First-principles data

We ran HSE06 on substitutional Cl on the O site in amorphous Ga-Zn-O (Ga:Zn = 2:1) (remark: a learned potential made the glass; not checked against measurements; some of its traps are shallow in r2SCAN, and may ionise in a larger cell) and found that its std. dev. of the charge-state transition level ε(+1/-1) over sites is 0.36 eV.
We ran DD-PBE0 on an O vacancy in amorphous In-Ge oxide (In:Ge = 5:1) (remark: a learned potential made the glass; not checked against measurements; some of its traps are shallow in r2SCAN, and may ionise in a larger cell; leaves out sites that trap nothing; at some sites another trap is over 1 eV lower) and found that its std. dev. of the charge-state transition level ε(+2/0) over sites is 0.32 eV, its site-to-site variation (standard deviation) of the +2/0 level, after any energetically favorable hop at each charge is 0.39 eV and its σ of ε(+2/0) over sites, both charges on the same site is 0.35 eV.